tetragonal GdMgAsO (P4/nmm) by MACE-MPA-0 (machine-learned potential) → elastic constant C44 14.74 GPa, Poisson's ratio (Hill average) 0.327, longitudinal speed of sound in a polycrystal 4.287 km/s, transverse speed of sound in a polycrystal 2.173 km/s, elastic Debye temperature 272.4 K
rhombohedral Ag₂TeCl₆ (R-3), ε_biax = +1% in the (11-20) plane, all other strains zero by r2SCAN+D3(BJ) (remark: doubtful) → longest distance from Cl to its first shell of neighbours 2.917 Å
orthorhombic BeSiN₂ (Pca2₁) by PBEsol → formation energy -1.19 eV per atom
tetragonal intermetallic AgInSn (P4mm), at a pressure of 4 GPa by r2SCAN → lattice constant a 3.199 Å, lattice constant c 12.75 Å, density 8.690 g/cm³, mean distance to the nearest neighbour 3.026 Å, mean distance from the Ag site to its 12 nearest neighbours 3.078 Å